| crystal | theory | remark | harmonic (Allen-Feldman) thermal conductivity at 100 K [W/m-K] | harmonic (Allen-Feldman) thermal conductivity at 150 K [W/m-K] | harmonic (Allen-Feldman) thermal conductivity at 200 K [W/m-K] | harmonic (Allen-Feldman) thermal conductivity at 250 K [W/m-K] | harmonic (Allen-Feldman) thermal conductivity at 400 K [W/m-K] | harmonic (Allen-Feldman) thermal conductivity at 500 K [W/m-K] |
|---|---|---|---|---|---|---|---|---|
| amorphous As17Ge16Se67 | r2SCAN+rVV10 | a learned potential made the glass; this method failed its lab check; its conductivities tend to be low | 0.126 | 0.135 | 0.138 | 0.140 | 0.143 | 0.143 |